Formula & Symmetry & System & Method & Distance from the As atom to its nearest neighbour, O (charge +2) [Å] & Displacement of the As atom from the lattice site (charge +2) [Å] \\
\hline
B-niobium pentoxide & C2/c, #15 & arsenic on the niobium site & DD-RSH-CAM & 1.65 & 0.85 \\